Ni2GeSi in Pmc21 / MACE-MPA-0 (machine-learned potential) / lowest zone-centre optic mode frequency (negative when imaginary): 121.4 cm^-1
titanium iridium silicide (TiIrSi2) in #31 / PET-MAD-S 1.6 (machine-learned potential) / lowest zone-centre optic mode frequency (negative when imaginary): 32.27 cm^-1
Si3GeSn2 in #44 / GGA-PBE / lowest zone-centre optic mode frequency (negative when imaginary): 58.55 cm^-1
NiPtGeSi in #26 / MACE-MPA-0 (machine-learned potential) / lowest zone-centre optic mode frequency (negative when imaginary): 59.52 cm^-1
lanthanum scandium germanide (La3ScGe3) in #187 / PET-OMAD-S (machine-learned potential) (remark: doubtful: it relaxed to a cell whose proportions differ from the given one's by over 8%) / lowest zone-centre optic mode frequency (negative when imaginary): 65.32 cm^-1
magnesium zinc selenide (MgZnSe2) in #160 / GGA-PBEsol / lowest zone-centre optic mode frequency (negative when imaginary): 50.70 cm^-1
B4N3P in #156 / GGA-PBEsol / lowest zone-centre optic mode frequency (negative when imaginary): 217.0 cm^-1
aluminum indium gallium antimonide (Al2InGa3Sb6) in #8 / GGA-PBEsol / lowest zone-centre optic mode frequency (negative when imaginary): 39.88 cm^-1
WSiC2 in #156 / PET-OMat-S (machine-learned potential) / lowest zone-centre optic mode frequency (negative when imaginary): 143.5 cm^-1
InBP2 in R3m / MACE-MPA-0 (machine-learned potential) / lowest zone-centre optic mode frequency (negative when imaginary): 83.07 cm^-1
tungsten molybdenum silicide (W2MoSi6) in #21 / GGA-PBE / lowest zone-centre optic mode frequency (negative when imaginary): 153.2 cm^-1
C in R-3m, sheet, 4 layers / optB86b-vdW / lowest zone-centre optic mode frequency (negative when imaginary): -30.72 cm^-1
ScSbSe2Te in #160 / PBE+D3(BJ) / lowest zone-centre optic mode frequency (negative when imaginary): 51.76 cm^-1
tantalum vanadium phosphide (TaVP2) in #44 / PET-OMat-S (machine-learned potential) / lowest zone-centre optic mode frequency (negative when imaginary): 174.0 cm^-1
cadmium mercury zinc sulfide (CdHgZn3S5) in #160 / SevenNet-0 (machine-learned potential) / lowest zone-centre optic mode frequency (negative when imaginary): 25.44 cm^-1
ZrTiN2Cl2 in P2/m / PET-OMAD-S+D3(BJ) (machine-learned potential) / lowest zone-centre optic mode frequency (negative when imaginary): 97.67 cm^-1